First-principles data

ThCuSn [P-6m2] by r²SCAN -> ΔH<sub>f</sub> -0.50 eV per atom
Ba<sub>2</sub>MgCl<sub>6</sub> [Fm-3m] by r²SCAN -> ΔH<sub>f</sub> -2.62 eV per atom
CaGeO<sub>3</sub> wollastonite by r²SCAN -> ΔH<sub>f</sub> -2.52 eV per atom; vs experiment: formation enthalpy = -1285.3 kJ/mol (triclinic, 298 K)
Bi<sub>2</sub>BrF<sub>7</sub> [Cm] by r2SCAN+rVV10 -> ΔH<sub>f</sub> -2.16 eV per atom
Ni<sub>3</sub>GeTe<sub>2</sub> [P6<sub>3</sub>/mmc] by PBEsol -> ΔH<sub>f</sub> -0.30 eV per atom
wurtz-stannite Cu<sub>2</sub>CdSiS<sub>4</sub> by HSE06 -> ΔH<sub>f</sub> -0.66 eV per atom
CsHg2Cl5 [P31m] by r2SCAN+rVV10 -> ΔH<sub>f</sub> -1.19 eV per atom
NbOBr<sub>2</sub> [P2] by r2SCAN+D4 -> ΔH<sub>f</sub> -1.78 eV per atom
Sc<sub>3</sub>AuBe<sub>3</sub>Si<sub>2</sub> [P-62m] by r²SCAN -> ΔH<sub>f</sub> -0.63 eV per atom
SrTaO3F [Cmc21] by r²SCAN -> ΔH<sub>f</sub> -3.49 eV per atom
Rb<sub>2</sub>SrTa<sub>2</sub>O<sub>7</sub> [I4/mmm] by r²SCAN -> ΔH<sub>f</sub> -2.98 eV per atom
PtIn [P6/mmm] by r2SCAN+rVV10 -> ΔH<sub>f</sub> -0.58 eV per atom
Re<sub>3</sub>B [Cmcm] by r²SCAN -> ΔH<sub>f</sub> -0.23 eV per atom
Tl<sub>4</sub>HgBr<sub>6</sub> [Im-3m] by r2SCAN+rVV10 -> ΔH<sub>f</sub> -0.77 eV per atom
K<sub>4</sub>Sn<sub>23</sub> [I-43m], spin polarisation off by r2SCAN+rVV10 -> ΔH<sub>f</sub> -0.11 eV per atom
PbAuTe<sub>3</sub> [R3m], spin polarisation off by optB86b-vdW -> ΔH<sub>f</sub> -0.10 eV per atom